Calculations on the (001) surface of WPt12 (space group Im-3) (7.4 Å film) with DFT-HSE06 yield a density of states within about 0.2 eV of the Fermi level of 0.666 states/eV per atom. With BEEF-vdW, we obtain for the (010) surface of intermetallic LaCo$_{2}$Ga$_{5}$ (space group Immm) (17.1 Å thick film) a density of states within about 0.2 eV of the Fermi level of 0.545 states/eV per atom. With DFT-r2SCAN, we obtain for the (100) surface of yttrium nickel germanide YNiGe$_{2}$ (space group Cmcm) (6.1 Å thick film) a density of states within about 0.2 eV of the Fermi level of 0.821 states/eV per atom. Calculations on Mg4La2PtAg (space group Amm2) with vdW-DF2 yield a density of states within about 0.2 eV of the Fermi level of 0.584 states/eV per atom. With DFT-HSE06, we obtain for V4C2PS (space group P-6m2) a density of states within about 0.2 eV of the Fermi level of 0.399 states/eV per atom. Calculations on the (001) surface of HfTa4C5 (space group I4/mmm) (11.2 Å film) with DFT-PBEsol yield a density of states within about 0.2 eV of the Fermi level of 0.455 states/eV per atom. Calculations on a (110)-oriented slab of intermetallic Sr$_{4}$Ca$_{3}$ (thickness ≈ 10 Å, indexed as {110} in the underlying cubic cell, Sc substituted for the outermost Ca) with vdW-DF-cx yield a density of states within about 0.2 eV of the Fermi level of 1.917 states/eV per atom. Calculations on YAg2GaAl (space group P4/nmm) with DFT-PBEsol yield a density of states within about 0.2 eV of the Fermi level of 0.531 states/eV per atom. Calculations on the (100) surface of tantalum tungsten boride Ta$_{2}$WB$_{2}$ (space group P4/mbm) (15.2 Å thick film) with vdW-DF3-opt1 yield a density of states within about 0.2 eV of the Fermi level of 0.420 states/eV per atom. With HSE12s+SOC, we obtain for the (101) surface of zirconium gold arsenide Zr$_{4}$AuAs (space group P4/mcc) (4.2 Å thick film) a density of states within about 0.2 eV of the Fermi level of 0.888 states/eV per atom. With DFT-r2SCAN, we obtain for the (101) surface of YbPb (space group P4/mmm) (13.8 Å film) (remark: doubtful) a density of states within about 0.2 eV of the Fermi level of 1.432 states/eV per atom. Calculations on the (11-20) surface of intermetallic Ta$_{3}$Ru$_{4}$Al (space group R-3m) (6.6 Å thick film) with DFT-PBEsol yield a density of states within about 0.2 eV of the Fermi level of 0.606 states/eV per atom. With DFT-r2SCAN, we obtain for intermetallic SrCo$_{2}$Ga$_{2}$ (space group P4/nmm) a density of states within about 0.2 eV of the Fermi level of 0.599 states/eV per atom. Calculations on the (010) surface of intermetallic MnRh$_{6}$Al$_{5}$ (space group Cmmm) (18.9 Å thick film) with DFT-r2SCAN yield a density of states within about 0.2 eV of the Fermi level of 0.249 states/eV per atom, a spin polarisation near the Fermi level of 5.04 % and a largest spin moment on one atom of 4.019 μB. Calculations on the (010) surface of ordered InP$_{0.5}$Sb$_{0.5}$ (space group P2$_{1}$/m) (11.0 Å thick film) with DFT-r2SCAN yield a density of states within about 0.2 eV of the Fermi level of 0.379 states/eV per atom. With DFT-HSE06, we obtain for the (110) surface of rubidium arsenide Rb$_{3}$As$_{2}$ (space group C2/c) (6.3 Å thick film) a density of states within about 0.2 eV of the Fermi level of 0.501 states/eV per atom. Calculations on the (100) surface of intermetallic Ti$_{3}$In (space group I4/mmm) (6.0 Å thick film) with DFT (LDA) yield a density of states within about 0.2 eV of the Fermi level of 1.708 states/eV per atom. With HISS+SOC, we obtain for a (100) film of AuIn3 (about 10 Å thick, with Cu for the outermost In) (remark: doubtful: the cells may differ in a second way, such as a distortion that only some of them made, so their differences needn't come from the stated change) a density of states within about 0.2 eV of the Fermi level of 0.391 states/eV per atom. With DFT-r2SCAN, we obtain for the (100) surface of Zr2MoGe2 (space group P4/mbm) (13.6 Å film) a density of states within about 0.2 eV of the Fermi level of 0.648 states/eV per atom. Calculations on the (110) surface of intermetallic Ca$_{8}$RhAg$_{2}$ (space group C2/m) (10.0 Å thick film) with DFT-r2SCAN yield a density of states within about 0.2 eV of the Fermi level of 0.757 states/eV per atom. With DFT-r2SCAN, we obtain for the (10-10) surface of intermetallic Ti$_{3}$Co$_{2}$Al$_{3}$ (space group P-62m) (5.8 Å thick film) a density of states within about 0.2 eV of the Fermi level of 0.947 states/eV per atom. With BEEF-vdW, we obtain for the (001) surface of La2Au4Ag3 (space group Fmmm) (21.7 Å film) a density of states within about 0.2 eV of the Fermi level of 0.559 states/eV per atom. With DFT-r2SCAN, we obtain for intermetallic PtCu (space group I4$_{1}$/amd) a density of states within about 0.2 eV of the Fermi level of 0.768 states/eV per atom and a mean Fermi velocity of 2.806 10⁵ m/s. Calculations on the (110) surface of La$_{2}$AsTe (space group P4/mmm) (6.3 Å thick film) with HSE03 yield a density of states within about 0.2 eV of the Fermi level of 0.438 states/eV per atom. Calculations on the (11-20) surface of Cr4AuGaC2 (space group P-6m2) (4.3 Å film) with DFT-r2SCAN yield a density of states within about 0.2 eV of the Fermi level of 0.412 states/eV per atom, a spin polarisation near the Fermi level of 44.48 % and a largest spin moment on one atom of 2.981 μB. With optB86b-vdW, we obtain for a sheet of HfSTe (space group P3m1) (3 layers) a density of states within about 0.2 eV of the Fermi level of 0.212 states/eV per atom. Calculations on the (0001) surface of scandium vanadium oxide ScVO$_{3}$ (space group R-3) (9.3 Å thick film) with AM05 yield a density of states within about 0.2 eV of the Fermi level of 0.500 states/eV per atom, a spin polarisation near the Fermi level of 99.61 % and a largest spin moment on one atom of 1.933 μB. With DFT-HSE06, we obtain for the (11-20) surface of ordered HfSb$_{0.25}$As$_{0.5}$P$_{0.25}$ (space group P-6m2) (3.8 Å thick film) a density of states within about 0.2 eV of the Fermi level of 0.388 states/eV per atom. With DFT (LDA), we obtain for the (100) surface of Pd4CuSn (space group C2/m) (9.0 Å film) (remark: doubtful) a density of states within about 0.2 eV of the Fermi level of 0.391 states/eV per atom. With DFT-r2SCAN, we obtain for the (110) surface of intermetallic CoCu$_{3}$Al (space group I4mm) (5.6 Å thick film) a density of states within about 0.2 eV of the Fermi level of 0.507 states/eV per atom, a spin polarisation near the Fermi level of -32.51 % and a largest spin moment on one atom of 2.070 μB. Calculations on the (010) surface of gold indium antimonide Au$_{3}$In$_{2}$Sb (space group Cmcm) (11.1 Å thick film) with MGGAC (remark: doubtful) yield a density of states within about 0.2 eV of the Fermi level of 0.443 states/eV per atom. With DFT-HSE06, we obtain for Hf4ZrCo5 (space group P4/mmm) (remark: doubtful) a density of states within about 0.2 eV of the Fermi level of 0.300 states/eV per atom and a largest spin moment on one atom of 1.638 μB.